## La2Ir2Pt2P3 (space group I-4m2), neutral P vacancy (4-fold site), 36-atom cell, from the pure elements
PET-MAD-S 1.6 (machine-learned potential) results
energy of formation: 3.17 eV